Within TASK on r2SCAN+rVV10 geometries, a wurtzite Al₀.₆₇Sc₀.₃₃N(0001) film sandwiched between Ti-terminated TiN(111) electrodes under short-circuit conditions (8 cation planes thick, ordered alloy with zigzag chains of the rarer cation, rock-salt TiN strained to fit the film, abrupt single-domain model, with Sc in place of all the outermost cations at its top interface, polarized toward the top interface) (remark: the same calculation in HSE06 missed its lab check; the electrode is strained by up to 5.6%) is found to have an E_C − E_F at the interface that the polarisation points away from of 0.80 eV, an n-type Schottky barrier with polarisation pointing towards the interface of 1.81 eV, a hole Schottky barrier height with polarization pointing away from the interface of 3.14 eV and a hole Schottky barrier height with polarization pointing toward the interface of 2.14 eV.
an MFM capacitor at V = 0 (film: Pca21 ZrO₂ (001), both electrodes: Mo (110)) (8 cation planes thick, bcc Mo strained to fit the film, abrupt single-domain model, polarization counted from cubic fluorite, with 1/2 O removed for each outermost cation at its top interface, polarized toward the top interface) was studied in PBEsol on r2SCAN+rVV10 geometries (remark: the same calculation in HSE06 missed its lab check), where its E_C − E_F at the interface that the polarisation points away from equals 1.16 eV, its n-type Schottky barrier with polarisation pointing towards the interface equals 0.86 eV, its hole Schottky barrier height with polarization pointing away from the interface equals 2.70 eV and its hole Schottky barrier height with polarization pointing toward the interface equals 3.00 eV.
WZ GaN(0001) between W-terminated WN(0001) plates with no voltage across them (8 cation planes thick, NiAs-type WN strained to fit the film, single domain) was studied in self-consistent HSE06 on r2SCAN+rVV10 geometries (remark: the same calculation in HSE06 missed its lab check; an interface reacted; carriers spilled into the film in r2SCAN+rVV10, so barriers and fields reflect a pinned band edge, not the interface; in GaN, electron barriers came out too high and hole barriers too low; a hybrid is unreliable in the metal), where its E_C − E_F at the interface that the polarisation points away from equals -0.06 eV, its n-type Schottky barrier with polarisation pointing towards the interface equals 0.74 eV, its hole Schottky barrier height with polarization pointing away from the interface equals 3.30 eV and its hole Schottky barrier height with polarization pointing toward the interface equals 2.50 eV.
Within r2SCAN+rVV10, FE Hf₀.₅Zr₀.₅O₂(111) (Pca2_1) between (111)-oriented platinum plates with no voltage across them (6 cation planes thick, ordered alloy, fcc Pt strained to fit the film, abrupt single-domain model, polarization counted from cubic fluorite, with 1 O removed for each outermost cation at its top interface, polarized toward the top interface) (remark: the same calculation in HSE06 missed its lab check; an electrode reconstructed; the film became polar in the plane at an interface) is found to have an E_C − E_F at the interface that the polarisation points away from of 2.18 eV, an n-type Schottky barrier with polarisation pointing towards the interface of 1.20 eV, a hole Schottky barrier height with polarization pointing away from the interface of 2.37 eV and a hole Schottky barrier height with polarization pointing toward the interface of 3.35 eV.
Within PBEsol on r2SCAN+rVV10 geometries, an MFM capacitor at V = 0 (film: Pca21 Hf₀.₅Zr₀.₅O₂ (001), both electrodes: W (110)) (8 cation planes thick, ordered alloy, bcc W strained to fit the film, abrupt single-domain model, polarization counted from cubic fluorite, with Ti in place of all the outermost cations at its top interface, polarized toward the top interface) (remark: the same calculation in HSE06 missed its lab check) is found to have an n-type Schottky barrier with polarisation pointing towards the interface of 1.86 eV.
a shorted capacitor of polar (Pca21) Hf0.5Zr0.5O2 (001) on Ti-ended TiN(111) and under RuAl(110) (8 cation planes thick, ordered alloy, rock-salt TiN and CsCl-type RuAl strained to fit the film, abrupt single-domain model, polarization counted from cubic fluorite, polarized toward the top interface) was studied in RPBE on r2SCAN+rVV10 geometries (remark: the same calculation in HSE06 missed its lab check), where its E_C − E_F at the interface that the polarisation points away from equals 0.89 eV, its n-type Schottky barrier with polarisation pointing towards the interface equals 1.67 eV, its hole Schottky barrier height with polarization pointing away from the interface equals 3.29 eV and its hole Schottky barrier height with polarization pointing toward the interface equals 2.51 eV.
a short-circuited Mo(110)/wurtzite Al₀.₆₇Sc₀.₃₃N(0001)/Mo(110) capacitor (8 cation planes thick, ordered alloy with zigzag chains of the rarer cation, bcc Mo strained to fit the film, abrupt single-domain model, with 1/3 N removed and 1/3 O added for each outermost cation at its top interface, polarized toward the top interface) was studied in PBEsol on r2SCAN+rVV10 geometries (remark: the same calculation in HSE06 missed its lab check), where its E_C − E_F at the interface that the polarisation points away from equals 0.78 eV, its n-type Schottky barrier with polarisation pointing towards the interface equals 0.64 eV, its hole Schottky barrier height with polarization pointing away from the interface equals 2.01 eV and its hole Schottky barrier height with polarization pointing toward the interface equals 2.15 eV.
a tetragonal P4mm BaTiO₃(001) ferroelectric capacitor with Pt(001) electrodes under short-circuit boundary conditions (thickness 17 cation planes, BaO ends, fcc Pt electrodes strained to the ferroelectric, ideal sharp monodomain model, complete Ca replacement of the top interface's outermost cations, P pointing away from the top interface) was studied in TASK on r2SCAN+rVV10 geometries (remark: the same calculation in HSE06 missed its lab check), where its E_C − E_F at the interface that the polarisation points away from equals 1.12 eV, its n-type Schottky barrier with polarisation pointing towards the interface equals 1.36 eV, its hole Schottky barrier height with polarization pointing away from the interface equals 1.51 eV and its hole Schottky barrier height with polarization pointing toward the interface equals 1.27 eV.